DFT results

According to B2GP-PLYP-D3(BJ)//ωB97X-D3(BJ), the process e⁻ + InCl3(CO) → InCl3⁻ + CO (DEA, gas phase) (remark: not checked against measurements) has a thermochemical threshold energy at 0 K of -2.05 eV.

According to r2SCAN-D4//ωB97X-D3(BJ), the gas-phase electron-impact dissociative ionization CHClBr + e⁻ → Cl⁺ + CHBr + 2e⁻ (remark: not checked against measurements; a ground state's spin is unsure) has a thermochemical threshold energy at 0 K of 16.82 eV.

At the CCSD(T)//ωB97X-D3(BJ) level, the gas-phase dissociative electron attachment e⁻ + ReO3(OMe) → ReO3 + OCH3⁻ (remark: not checked against measurements; some of this molecule's thresholds have a large triples correction) shows a thermochemical threshold energy at 0 K of 2.66 eV.

According to CCSD(T)//ωB97X-D3(BJ), the gas-phase dissociative ionization e⁻ + Mg(OH)(OiPr) → Mg(OH)⁺ + OiPr + 2 e⁻ (remark: not checked against measurements) has a thermochemical threshold energy at 0 K of 11.64 eV.

According to r2SCAN-D4//ωB97X-D3(BJ), the gas-phase dissociative electron attachment e⁻ + SiF2(OMe) → SiF(OMe)⁻ + F (remark: not checked against measurements) has a thermochemical threshold energy at 0 K of 4.58 eV.

According to r2SCAN-D4//ωB97X-D3(BJ), the gas-phase dissociative electron attachment e⁻ + RhCp(py) → Rh(py)⁻ (rearranged) + Cp (py: pyridine) (remark: not checked against measurements) has a thermochemical threshold energy at 0 K of 2.99 eV.

At the ωB97M-V//ωB97X-D3(BJ) level, the gas-phase dissociative electron attachment e⁻ + SiH(OEt) → SiH + OEt⁻ (remark: not checked against measurements) shows a thermochemical threshold energy at 0 K of 3.10 eV.

At the ωB97M-V//ωB97X-D3(BJ) level, the gas-phase dissociative electron attachment e⁻ + SH(OiPr) → SH + OiPr⁻ (remark: not checked against measurements) shows a thermochemical threshold energy at 0 K of 0.90 eV.

At the CCSD(T)//ωB97X-D3(BJ) level, the gas-phase dissociative electron attachment e⁻ + SiCpH → SiCp⁻ (rearranged) + H (remark: not checked against measurements; a ground state's spin is unsure) shows a thermochemical threshold energy at 0 K of 2.36 eV.

At the PBE0-D3(BJ)//ωB97X-D3(BJ) level, the gas-phase dissociative electron attachment e⁻ + SeO2Br → SeO2 + Br⁻ (remark: not checked against measurements) shows a thermochemical threshold energy at 0 K of -2.81 eV.

At the PBE0-D3(BJ)//ωB97X-D3(BJ) level, the gas-phase dissociative electron attachment e⁻ + POF → PO⁻ + F (remark: not checked against measurements) shows a thermochemical threshold energy at 0 K of 4.24 eV.

At the B2GP-PLYP-D3(BJ)//ωB97X-D3(BJ) level, dissociative electron attachment to gas-phase CHClBr yielding Br⁻ and CHCl (remark: not checked against measurements; a ground state's spin is unsure) shows a thermochemical threshold energy at 0 K of -0.23 eV.

At the ωB97M-V//ωB97X-D3(BJ) level, the gas-phase dissociative electron attachment e⁻ + HfCp2(OMe)2 → HfCp(OMe)2⁻ + Cp (remark: not checked against measurements) shows a thermochemical threshold energy at 0 K of 3.74 eV.

According to r2SCAN-D4//ωB97X-D3(BJ), the gas-phase dissociative electron attachment e⁻ + AlBr3(SMe2) → AlBr3⁻ + Me2S (remark: not checked against measurements) has a thermochemical threshold energy at 0 K of -0.38 eV.

According to ωB97M-V//ωB97X-D3(BJ), the gas-phase ion-pair formation e⁻ + CoI(CO)3 → Co(CO)3⁺ + I⁻ + e⁻ (remark: not checked against measurements; a ground state's spin is unsure) has a thermochemical threshold energy at 0 K of 6.39 eV.

At the r2SCAN-D4//ωB97X-D3(BJ) level, the gas-phase dissociative ionization e⁻ + Ni(vtms)(CO)2 → Ni(vtms)(CO)⁺ (rearranged) + CO + 2 e⁻ (vtms: vinyltrimethylsilane) (remark: not checked against measurements; the double hybrid and the other functionals disagree) shows a thermochemical threshold energy at 0 K of 8.91 eV.